DFT results

Formula  Symmetry  System  Theory  Remark  Result
calcium hydride bromide (CaHBr)  P4/nmm  2D slab, 2 layers  LDA  -  electron affinity 3.02 eV
Ga2Sc3AlB2N8  C2  -  MACE-MPA-0 (machine-learned potential)  doubtful: it relaxed to a cell whose proportions differ from the given one's by over 8%  shear modulus (Hill average) 67.90 GPa; Young's modulus (Hill average) 180.1 GPa; highest zone-centre vibration of the computed cell 714.7 cm⁻¹; energy of mixing from GaAl2BN4 and GaSc2BN4 in the Aem2 structure 114.9 meV/atom; Poisson's ratio (Hill average) 0.326; longitudinal speed of sound in a polycrystal 7.895 km/s